Within rev-vdW-DF2, AlNb$_4$GeC$_2$ [#187] is found to have a density of states within about 0.2 eV of the Fermi energy of 0.380 states/eV per atom.
Within DFT (PBEsol), the (11-20) surface of Pd2InGa [P63/mmc] (8.3 Å film) is found to have a density of states within about 0.2 eV of the Fermi energy of 0.424 states/eV per atom.
a (100)-oriented Ga$_3$Co$_4$V surface [#139] (film 10.0 angstroms in thickness) was studied in DFT (PBEsol), where its density of states within about 0.2 eV of the Fermi energy equals 0.729 states/eV per atom, its spin polarization near the Fermi level equals 5.13 % and its maximum local spin moment equals 0.199 Bohr magnetons.
a (001)-oriented RhLaGe surface [#12] (film 20.7 angstroms in thickness) was studied in r2SCAN meta-GGA, where its density of states within about 0.2 eV of the Fermi energy equals 0.473 states/eV per atom.
a (100)-oriented RhRuSrP$_2$ surface [#119] (film 7.9 angstroms in thickness) was studied in r2SCAN+SOC, where its density of states within about 0.2 eV of the Fermi energy equals 0.453 states/eV per atom.
A (100) film of Sc4Ga2O (about 8 Å thick (on the ordered crystal's own axes)) was studied in HISS, where its density of states within about 0.2 eV of the Fermi energy equals 0.501 states/eV per atom.
Within rMGGAC, a sheet of Ta3WSe8 [Cm] (1 layer) is found to have a density of states within about 0.2 eV of the Fermi energy of 0.421 states/eV per atom.
Within HSE06 hybrid DFT, a (010)-oriented NiFeY$_2$Ge$_4$ surface [#38] (film 6.1 angstroms in thickness) is found to have a density of states within about 0.2 eV of the Fermi energy of 0.345 states/eV per atom, a spin polarization near the Fermi level of 34.72 % and a maximum local spin moment of 3.108 Bohr magnetons.
A thin film exposing the (110) face of AuPtFe$_2$ (~8 Å thick) was studied in r2SCAN meta-GGA, where its density of states within about 0.2 eV of the Fermi energy equals 0.645 states/eV per atom, its spin polarization near the Fermi level equals -56.38 % and its maximum local spin moment equals 3.261 Bohr magnetons.
a (110)-oriented Ir$_2$ZrCa surface [#123] (film 9.1 angstroms in thickness) was studied in DFT (PBEsol) (remark: doubtful), where its density of states within about 0.2 eV of the Fermi energy equals 0.865 states/eV per atom.
Within r2SCAN meta-GGA, a (10-10)-oriented TiLiTe$_2$ surface [#164] (film 10.1 angstroms in thickness) is found to have a density of states within about 0.2 eV of the Fermi energy of 0.330 states/eV per atom, a spin polarization near the Fermi level of 99.03 % and a maximum local spin moment of 1.306 Bohr magnetons.
Within r2SCAN+SOC, a (100)-oriented WZrGe surface [#62] (film 14.0 angstroms in thickness) is found to have a density of states within about 0.2 eV of the Fermi energy of 0.527 states/eV per atom.